We ran HSEsol on Sc2Pt8As (P4/mmm) and found that its average DOS within approximately ±0.4 eV of the Fermi level is 0.305 states/eV per atom.
We ran DFT-HSE06 on Al substituting for Zn (14-fold site) in PdNiZn5 (P4/mmm) (1 in 20) and found that its average DOS within approximately ±0.4 eV of the Fermi level is 0.300 states/eV per atom.
We ran DFT-PBEsol on Pd substituting for Pt in CaPtGa6 (P4/mmm) (1 in 4) and found that its average DOS within approximately ±0.4 eV of the Fermi level is 0.288 states/eV per atom.
When NbB4 (C2/m) is calculated with PET-OMat-S (machine-learned potential), the G$_{VRH}$ is 174.7 GPa, the E$_{Hill}$ is 417.9 GPa, the Poisson's ratio (Hill) is 0.196, the longitudinal sound speed in the polycrystalline material is 9.708 km/s, the S-wave velocity of the polycrystalline material is 5.969 km/s and the θ$_{D}$ from elastic constants is 935.2 K.